{"compound": "Al substituting for Cu at the Σ5 (310)[001] symmetric tilt grain boundary in θ-CuAl2", "system": "1.1 solute atoms per nm²", "method": "r²SCAN", "remark": "may include another fault beside the boundary; the solute's site lies off the boundary plane", "d_min(Al-Cu) [angstrom]": 2.32, "shortest Al-Al contact [angstrom]": 2.56, "net Bader charge of the Al solute atom [e]": 0.64, "segregation-induced normal expansion of the grain boundary, relative to the undecorated boundary [angstrom]": 0.05}